Computed values

With r2SCAN meta-GGA, we obtain for Hf3MnN4 (I4/mmm, tetragonal) a Fermi-level density of states g(EF) in the presence of SOC of 0.21 per eV per atom and an E_coh with spin-orbit coupling of 6.67 eV/atom.